Computed values

r2SCAN meta-GGA gives Ba₆RhAgAu₂ in R3 a Ba 5p orbital occupancy per atom of 6.0, a Ba 5p-band center vs. EF (occupied states) of -14.24 eV, a Rh 4d orbital occupancy per atom of 9.1, a Rh 4d-band center vs. EF (occupied states) of -1.74 eV, an Ag 4d orbital occupancy per atom of 9.9 and an Ag 4d-band center vs. EF (occupied states) of -4.93 eV. r2SCAN+rVV10 gives ScZr₄Te₈ in R3̄m a Sc 3d orbital occupancy per atom of 1.9, a Sc 3d-band center vs. EF (occupied states) of -3.10 eV, a Zr 4d orbital occupancy per atom of 3.0, a Zr 4d-band center vs. EF (occupied states) of -3.00 eV, a Te 5s orbital occupancy per atom of 1.8 and a Te 5s-band center vs. EF (occupied states) of -11.75 eV. r2SCAN meta-GGA gives Mn4Co3Pt in Pmmm a Mn 3d orbital occupancy per atom of 5.7, a Mn 3d-band center vs. EF (occupied states) of -2.13 eV, a Co 3d orbital occupancy per atom of 7.9, a Co 3d-band center vs. EF (occupied states) of -1.65 eV, a Pt 5d orbital occupancy per atom of 9.0 and a Pt 5d-band center vs. EF (occupied states) of -4.10 eV. r2SCAN meta-GGA gives Sr₂ZnIn₃ in Pmm2 a Zn 3d orbital occupancy per atom of 10, a Zn 3d-band center vs. EF (occupied states) of -7.45 eV, an In 5s orbital occupancy per atom of 1.3, an In 5s-band center vs. EF (occupied states) of -5.74 eV, an In 5p orbital occupancy per atom of 2.8 and an In 5p-band center vs. EF (occupied states) of -2.03 eV. r2SCAN+rVV10 gives AlSe in C2/m an Al 3p orbital occupancy per atom of 1.7, a Se 4p orbital occupancy per atom of 4.5 and a centre of gravity of the occupied Se 4p states with respect to the top of the valence band of -3.33 eV. r2SCAN+rVV10 gives wurtzite InAs in P63mc an In 5s orbital occupancy per atom of 1.0, a centre of gravity of the occupied In 5s states with respect to the top of the valence band of -5.92 eV, an In 5p orbital occupancy per atom of 1.7, an As 4s orbital occupancy per atom of 1.5, a centre of gravity of the occupied As 4s states with respect to the top of the valence band of -10.69 eV and an As 4p orbital occupancy per atom of 3.8. r2SCAN meta-GGA predicts that LaRh₂Zn₄ in P4₂/mnm has a La 5d orbital occupancy per atom of 2.4, a La 5d-band center vs. EF (occupied states) of -2.82 eV, a La 4f orbital occupancy per atom of 0.2, a La 4f-band center vs. EF (occupied states) of -1.76 eV, a Rh 4d orbital occupancy per atom of 8.7 and a Rh 4d-band center vs. EF (occupied states) of -2.23 eV. r2SCAN meta-GGA gives La₂RhAu in Amm2 an Au 5d orbital occupancy per atom of 9.5 and an Au 5d-band center vs. EF (occupied states) of -5.23 eV. r2SCAN meta-GGA gives V12Pt3As in Pmmm a V 3d orbital occupancy per atom of 4.0, a V 3d-band center vs. EF (occupied states) of -1.86 eV, a Pt 5d orbital occupancy per atom of 8.7, a Pt 5d-band center vs. EF (occupied states) of -4.96 eV, an As 4s orbital occupancy per atom of 1.5 and an As 4s-band center vs. EF (occupied states) of -12.77 eV. r2SCAN+rVV10 gives NaTl₂ScI₆ in R3 a Tl 6s orbital occupancy per atom of 2.0, a centre of gravity of the occupied Tl 6s states with respect to the top of the valence band of -3.95 eV, a Tl 6p orbital occupancy per atom of 0.9, a Sc 3d orbital occupancy per atom of 1.6, an I 5p orbital occupancy per atom of 5.4 and a centre of gravity of the occupied I 5p states with respect to the top of the valence band of -1.50 eV. r2SCAN meta-GGA predicts that TaPd₁₅Sn₄ in P4/mmm has a Sn 5p orbital occupancy per atom of 2.4 and a Sn 5p-band center vs. EF (occupied states) of -4.52 eV. r2SCAN meta-GGA predicts that La2Zn3AlGe4 in P-4m2 has a La 5d orbital occupancy per atom of 2.2, a La 5d-band center vs. EF (occupied states) of -3.40 eV, a La 4f orbital occupancy per atom of 0.2, a La 4f-band center vs. EF (occupied states) of -1.67 eV, a Zn 3d orbital occupancy per atom of 9.9 and a Zn 3d-band center vs. EF (occupied states) of -8.20 eV. r2SCAN meta-GGA gives CuZnO(AsO₄) in Pnnm an As 4p orbital occupancy per atom of 1.2, a centre of gravity of the occupied As 4p states with respect to the top of the valence band of -5.16 eV, an O 2p orbital occupancy per atom of 5.0 and a centre of gravity of the occupied O 2p states with respect to the top of the valence band of -3.09 eV. r2SCAN+rVV10 predicts that GdBiO₂I₂ in P4mm has a Bi 6p orbital occupancy per atom of 1.5, a centre of gravity of the occupied Bi 6p states with respect to the top of the valence band of -3.98 eV, an O 2p orbital occupancy per atom of 4.9, a centre of gravity of the occupied O 2p states with respect to the top of the valence band of -3.20 eV, an I 5p orbital occupancy per atom of 5.3 and a centre of gravity of the occupied I 5p states with respect to the top of the valence band of -1.52 eV. r2SCAN+U gives Fe₂InO₄ in C2/m a Fe 3d orbital occupancy per atom of 5.9, a Fe 3d-band center vs. EF (occupied states) of -6.13 eV, an In 5s orbital occupancy per atom of 0.6, an In 5s-band center vs. EF (occupied states) of -7.34 eV, an In 5p orbital occupancy per atom of 0.7 and an In 5p-band center vs. EF (occupied states) of -5.70 eV. r2SCAN meta-GGA gives SmCu₂Sn₂ in P4/nmm a Sn 5p orbital occupancy per atom of 3.1 and a Sn 5p-band center vs. EF (occupied states) of -3.17 eV.